Calculations on Ta2NiAl3 [P63/mmc] with PBEsol (remark: without LO-TO splitting) yield a highest phonon wavenumber at q = 0 (without LO–TO splitting) of 553 cm⁻¹. With PET-OMAD-S (machine-learned potential), we obtain for InGa5Sb6 [R3] (-1% equibiaxial strain in (0001)) (remark: without LO-TO splitting) a highest phonon wavenumber at q = 0 (without LO–TO splitting) of 218 cm⁻¹. Calculations on hexagonal BaBr2 (under uniaxial strain of -3% in the [1-100] direction) with PBEsol (remark: without LO-TO splitting) yield a highest phonon wavenumber at q = 0 (without LO–TO splitting) of 145 cm⁻¹. Calculations on α-KrF2 (at a pressure of 4 GPa) with HSE06+D3 (remark: without LO-TO splitting) yield a highest phonon wavenumber at q = 0 (without LO–TO splitting) of 536 cm⁻¹. With EAM (force field), we obtain for PtNi2 [Cmcm] (remark: without LO-TO splitting) a highest phonon wavenumber at q = 0 (without LO–TO splitting) of 271 cm⁻¹. Calculations on AlPt [P4/mmm] with AM05 (remark: without LO-TO splitting) yield a highest phonon wavenumber at q = 0 (without LO–TO splitting) of 234 cm⁻¹. With PET-MAD-S 1.6 (machine-learned potential), we obtain for RbIrS2 [R-3m] (remark: without LO-TO splitting) a highest phonon wavenumber at q = 0 (without LO–TO splitting) of 332 cm⁻¹. With r²SCAN, we obtain for Be2CdZn2S5 [R3m] (+1% biaxial strain in the (11-20) plane) (remark: without LO-TO splitting) a highest phonon wavenumber at q = 0 (without LO–TO splitting) of 621 cm⁻¹. With PBEsol, we obtain for RbK4AuSb2 [R-3m] (remark: without LO-TO splitting) a highest phonon wavenumber at q = 0 (without LO–TO splitting) of 171 cm⁻¹. With PBEsol, we obtain for MgLu3Y2 [P4/mmm] (remark: without LO-TO splitting) a highest phonon wavenumber at q = 0 (without LO–TO splitting) of 207 cm⁻¹. With HSE06, we obtain for EuLa2Ga3 [P4/mmm] (remark: without LO-TO splitting) a highest phonon wavenumber at q = 0 (without LO–TO splitting) of 123 cm⁻¹. Calculations on TlAuI2 [C2/m] (under uniaxial strain of -0.5% in the [001] direction) with PBEsol (remark: without LO-TO splitting) yield a highest phonon wavenumber at q = 0 (without LO–TO splitting) of 200 cm⁻¹. Calculations on Ca3Zn [Pm-3m] with PBEsol (remark: without LO-TO splitting) yield a highest phonon wavenumber at q = 0 (without LO–TO splitting) of 220 cm⁻¹. Calculations on MgZn2In2Se6 [P1] with r²SCAN (remark: without LO-TO splitting) yield a highest phonon wavenumber at q = 0 (without LO–TO splitting) of 312 cm⁻¹. Calculations on Ti5NbC2N4 [Amm2] with PBEsol (remark: without LO-TO splitting) yield a highest phonon wavenumber at q = 0 (without LO–TO splitting) of 805 cm⁻¹. Calculations on CaMgAl [Imma] with PBEsol (remark: without LO-TO splitting) yield a highest phonon wavenumber at q = 0 (without LO–TO splitting) of 336 cm⁻¹. Calculations on Ga3AlAs3Sb [R3m] (under +2.4% shear between [0001] and [1-100]) with PET-OMat-S+D3(BJ) (machine-learned potential) (remark: without LO-TO splitting) yield a highest phonon wavenumber at q = 0 (without LO–TO splitting) of 345 cm⁻¹. Calculations on LiTiPdTl [F-43m] with BEEF-vdW (remark: without LO-TO splitting) yield a highest phonon wavenumber at q = 0 (without LO–TO splitting) of 399 cm⁻¹. With PBEsol, we obtain for Ga5As2Sb3 [R-3m] (with the lattice vectors of In5As2Sb3) (remark: without LO-TO splitting) a highest phonon wavenumber at q = 0 (without LO–TO splitting) of 117 cm⁻¹. Calculations on Be2Hg2STe3 [Pmm2] (-3% biaxial strain in the (001) plane) with PBEsol (remark: without LO-TO splitting) yield a highest phonon wavenumber at q = 0 (without LO–TO splitting) of 510 cm⁻¹. With PBEsol, we obtain for CdIn4P4Se [R3m] (remark: without LO-TO splitting) a highest phonon wavenumber at q = 0 (without LO–TO splitting) of 322 cm⁻¹. With HSE06, we obtain for L21 TiCu2Al (+2% equibiaxial strain in (110)) (remark: without LO-TO splitting) a highest phonon wavenumber at q = 0 (without LO–TO splitting) of 297 cm⁻¹. With PET-OMat-S (machine-learned potential), we obtain for CuIrGeS4 [Imma] (remark: without LO-TO splitting) a highest phonon wavenumber at q = 0 (without LO–TO splitting) of 397 cm⁻¹. With PET-MAD-S 1.6 (machine-learned potential), we obtain for BaCaAg2As2 [P-3m1] (+1% equibiaxial strain in (11-20)) (remark: without LO-TO splitting) a highest phonon wavenumber at q = 0 (without LO–TO splitting) of 192 cm⁻¹.